A sheet of PtS2 (on the lattice of PtSe2) was studied in WC, where its electron affinity χ equals 4.9 eV.

A nanosheet of GaSe was studied in HSE06@PBE, where its electron affinity χ equals 3.3 eV.